Calculated properties

The H interstitial complexed with a Si antisite on the C site in 4H-SiC (4H polytype, charge +1, on the C site with 4 Si at 1.89 Å, atom: Si with 1 H at 1.48 Å and 4 Si at 2.16 to 2.25 Å, part of the defect) was studied in HSE06 ΔSCF on r2SCAN geometries (remark: such values missed their lab check; the frozen core may make Si's shifts 10 to 20% too large), where its core-level Si 2p binding-energy shift (relative to the mean over Si's sites in the perfect crystal) equals -1.33 eV. F on O's site next to P on Si's site in α-quartz SiO2 in P3221 (charge -2, atom: Si with 3 O at 1.67 to 1.72 Å, 1 F at 1.71 Å and 1 P at 2.44 Å, 1.2 Å from the defect) was studied in HSE06 ΔSCF on r2SCAN geometries (remark: such values missed their lab check; the frozen core may make Si's shifts 10 to 20% too large), where its core-level Si 2p binding-energy shift (relative to the perfect crystal) equals -2.66 eV. Within r2SCAN ΔSCF on HSE06 geometries, a Si atom (bonded to 3 O at 1.62 to 1.63 Å and 1 Si at 2.55 Å; 1.3 Å from the defect's centre; 5.3 Å into the amorphous SiO2 from the interface) at an O vacancy (charge 0; 5.5 Å into the amorphous SiO2 from the interface) in a stack of SiO2 film on the Si(110) substrate (remark: atoms' shifts narrowly missed their lab check; one small model of the interface; the frozen core made Si's shifts 12% too large in test molecules) is found to have a core-level Si 2p binding-energy shift (relative to the same atom without the defect) of -0.61 eV. Within PBEsol ΔSCF on HSE06 geometries, a Si atom (bonded to 1 O at 1.72 Å and 2 Si at 2.44 Å; 0.0 Å from the defect's centre; at the Si/SiO2 interface at the channel's upper face) at a Si dangling bond (backed by two Si and one O) (charge -1; at the Si/SiO2 interface at the channel's upper face) in a stack of HfO2 on (001) Si with a nitrided SiO2 IL (remark: atoms' shifts narrowly missed their lab check; one small model of the interface; the frozen core made Si's shifts 12% too large in test molecules) is found to have a core-level Si 2p binding-energy shift (relative to the mean line inside the Si without the defect) of -0.37 eV, an initial-state part of the Si 2p shift (relative to the mean line inside the Si without the defect) of -0.64 eV and a final-state (screening) part of the Si 2p shift (relative to the mean line inside the Si without the defect) of 0.27 eV.